Simulation summary

With mBEEF, we obtain for Cr substituting for Hf in rock-salt HfC in Fm-3m (1 in 16) a D(E) averaged from about 0.4 eV below to about 0.4 eV above E$_{F}$ of 0.188 states/eV per atom, a spin polarization around the Fermi energy of 33.68 % and a maximum local spin moment of 2.551 μ_B.
Calculations on a substitutional Ag impurity at the Rh site (AgRh) (14-fold site) in tetragonal Y$_{2}$Rh$_{5}$As$_{2}$ in P4/mmm (1 in 20) with vdW-DF-C09 yield a D(E) averaged from about 0.4 eV below to about 0.4 eV above E$_{F}$ of 0.475 states/eV per atom.
With MS-B86bl, we obtain for a neutral As-on-Ag antisite in Li2CaAg2As2 in R-3m (28-atom cell) a D(E) averaged from about 0.4 eV below to about 0.4 eV above E$_{F}$ of 0.110 states/eV per atom.
With r²SCAN+D3(BJ), we obtain for tetragonal Ca$_{4}$MgAg in P4/mmm a D(E) averaged from about 0.4 eV below to about 0.4 eV above E$_{F}$ of 0.831 states/eV per atom.
Calculations on Cd substituting for Sn (site 3 of 3) in Sr2MgPt2Sn3 in Cm (1 in 12) with DFT-PBEsol yield a D(E) averaged from about 0.4 eV below to about 0.4 eV above E$_{F}$ of 0.414 states/eV per atom.
Calculations on a substitutional O impurity at the N site (ON) (site 1 of 2) in rhombohedral Hf$_{2}$ZrN$_{2}$ in R3m (1 in 14) with DFT-PBEsol yield a D(E) averaged from about 0.4 eV below to about 0.4 eV above E$_{F}$ of 0.584 states/eV per atom.
Calculations on a neutral Si interstitial in Y3NiIn3Si2 in P31m (27-atom cell) with DFT-HSE06 yield a D(E) averaged from about 0.4 eV below to about 0.4 eV above E$_{F}$ of 0.373 states/eV per atom.
Calculations on orthorhombic ZrWGe in Pnma with r²SCAN+SOC yield a D(E) averaged from about 0.4 eV below to about 0.4 eV above E$_{F}$ of 0.377 states/eV per atom.
With DFT-HSE06, we obtain for Sc2Ti2Ni8AlGa3 in Cm a D(E) averaged from about 0.4 eV below to about 0.4 eV above E$_{F}$ of 0.518 states/eV per atom.
With TASK, we obtain for a substitutional W impurity at the Zr site (WZr) (12-fold site) in monoclinic Zr$_{3}$Cu$_{4}$Si$_{4}$ in C2/m (1 in 9) a D(E) averaged from about 0.4 eV below to about 0.4 eV above E$_{F}$ of 0.374 states/eV per atom.
Calculations on a neutral vanadium-on-Zn antisite in rhombohedral VZn$_{3}$Ga$_{3}$ in R$\bar{3}$m (28-atom cell) with DFT-r2SCAN (remark: doubtful) yield a D(E) averaged from about 0.4 eV below to about 0.4 eV above E$_{F}$ of 0.312 states/eV per atom, a spin polarization around the Fermi energy of 4.96 %, a total spin magnetic moment of the cell of 2.335 μ_B and a maximum local spin moment of 2.201 μ_B.
Calculations on tetragonal Hf$_{2}$In$_{4}$Ga in P4/mbm with DFT-r2SCAN yield a D(E) averaged from about 0.4 eV below to about 0.4 eV above E$_{F}$ of 0.449 states/eV per atom.
With r²SCAN+SOC, we obtain for monoclinic Ti$_{2}$AgAl$_{3}$ in C2/m a D(E) averaged from about 0.4 eV below to about 0.4 eV above E$_{F}$ of 0.480 states/eV per atom.
With AM05, we obtain for a substitutional Mo impurity at the Pd site (MoPd) in pyrite-type PdSe$_{2}$ (1 in 8) a D(E) averaged from about 0.4 eV below to about 0.4 eV above E$_{F}$ of 0.580 states/eV per atom.
Calculations on a substitutional As impurity at the N site (AsN) (site 2 of 5) in rhombohedral Hf$_{3}$ZrTiN$_{5}$ in R3m (1 in 20) with r²SCAN+SOC yield a D(E) averaged from about 0.4 eV below to about 0.4 eV above E$_{F}$ of 0.324 states/eV per atom.
Calculations on a substitutional Cr impurity at the Mo site (CrMo) (next to 2 Mo, 4 Nb and 2 Ti) in tetragonal TiNb$_{2}$Mo$_{5}$ in I4/mmm (5% Cr) with DFT-HSE06 (remark: doubtful: the k-mesh, or the interpolation on it, may be too coarse) yield a D(E) averaged from about 0.4 eV below to about 0.4 eV above E$_{F}$ of 0.659 states/eV per atom.
Calculations on the neutral Sr self-interstitial ($\mathrm{Sr_{i}}$) in tetragonal Sr$_{2}$In$_{7}$Ge in P$\bar{4}$m2 (30-atom cell) with DFT-HSE06 yield a D(E) averaged from about 0.4 eV below to about 0.4 eV above E$_{F}$ of 0.329 states/eV per atom.
Calculations on trigonal Ta$_{6}$W$_{6}$S$_{12}$SbTe$_{11}$ in P31m with HSE06+D3(BJ) yield a D(E) averaged from about 0.4 eV below to about 0.4 eV above E$_{F}$ of 0.404 states/eV per atom.
Calculations on tetragonal PtPdAuGa in P4mm with OFR2 yield a D(E) averaged from about 0.4 eV below to about 0.4 eV above E$_{F}$ of 0.278 states/eV per atom.
With DFT-r2SCAN, we obtain for a substitutional Co impurity at the Ni site (CoNi) (site 1 of 2) in G-phase Ti$_{6}$Ni$_{7}$Al$_{16}$ (1 in 7) a D(E) averaged from about 0.4 eV below to about 0.4 eV above E$_{F}$ of 0.382 states/eV per atom.
With r²SCAN+SOC, we obtain for a substitutional Mg impurity at the Zn site (MgZn) (site 1 of 2) in orthorhombic SrZn$_{3}$ in Pmmn (16.7% Mg) a D(E) averaged from about 0.4 eV below to about 0.4 eV above E$_{F}$ of 0.479 states/eV per atom.
Calculations on In4Ga11GeP4Sb12 in Cm with DFT-PBEsol yield a D(E) averaged from about 0.4 eV below to about 0.4 eV above E$_{F}$ of 0.127 states/eV per atom.
With DFT-r2SCAN, we obtain for Ti substituting for Sn in δ-AuSn in P63/mmc (1 in 16) a D(E) averaged from about 0.4 eV below to about 0.4 eV above E$_{F}$ of 0.383 states/eV per atom, a spin polarization around the Fermi energy of 13.31 %, a total spin magnetic moment of the cell of 1.642 μ_B and a maximum local spin moment of 1.191 μ_B.
Calculations on hexagonal Mn$_{6}$Cu$_{5}$AuGa$_{6}$ in P$\bar{6}$2m (far pair) with DFT-HSE06 yield a D(E) averaged from about 0.4 eV below to about 0.4 eV above E$_{F}$ of 0.326 states/eV per atom, a spin polarization around the Fermi energy of -51.78 %, a total spin magnetic moment of the cell of 45.88 μ_B and a maximum local spin moment of 4.026 μ_B.
With DFT-HSE06, we obtain for a substitutional Ti impurity at the Zr site (TiZr) in tetragonal Zr$_{2}$Pd$_{9}$Zn in P4/mmm (1 in 4) a D(E) averaged from about 0.4 eV below to about 0.4 eV above E$_{F}$ of 0.296 states/eV per atom.
Calculations on a neutral Ru vacancy (site 2 of 3) in WMoRu4Ir2 in Amm2 (32-atom cell) with DFT-r2SCAN yield a D(E) averaged from about 0.4 eV below to about 0.4 eV above E$_{F}$ of 0.686 states/eV per atom.
Calculations on Hg substituting for Ga in Mn2Zn5Ga in Pbam (1 in 4) with DFT (LDA) yield a D(E) averaged from about 0.4 eV below to about 0.4 eV above E$_{F}$ of 0.471 states/eV per atom, a spin polarization around the Fermi energy of -21.04 %, a total spin magnetic moment of the cell of 21.49 μ_B and a maximum local spin moment of 3.073 μ_B.
With DFT-r2SCAN, we obtain for orthorhombic Ti$_{5}$Ru$_{6}$As in Immm a D(E) averaged from about 0.4 eV below to about 0.4 eV above E$_{F}$ of 0.530 states/eV per atom.
With BEEF-vdW, we obtain for a substitutional Cl impurity at the P site (ClP) in cubic YRu$_{4}$P$_{12}$ in Im$\bar{3}$ (1 in 24) a D(E) averaged from about 0.4 eV below to about 0.4 eV above E$_{F}$ of 0.123 states/eV per atom.
Calculations on a substitutional K impurity at the La site (KLa) in rhombohedral Mg$_{9}$LaY$_{2}$ in R$\bar{3}$m (1 in 4) with AM05 yield a D(E) averaged from about 0.4 eV below to about 0.4 eV above E$_{F}$ of 0.883 states/eV per atom.
Calculations on IrNi6Cu2Ag3 in Immm with optPBE-vdW yield a D(E) averaged from about 0.4 eV below to about 0.4 eV above E$_{F}$ of 1.276 states/eV per atom, a spin polarization around the Fermi energy of -18.20 % and a maximum local spin moment of 0.301 μ_B.
With DFT-HSE06, we obtain for a substitutional Cu impurity at the Fe site (CuFe) in tetragonal WFePd$_{6}$ in P4/mmm (1 in 4) (remark: doubtful: the cells may be in different spin or electronic states, so their differences needn't come from the stated change) a D(E) averaged from about 0.4 eV below to about 0.4 eV above E$_{F}$ of 0.280 states/eV per atom and a spin polarization around the Fermi energy of 9.17 %.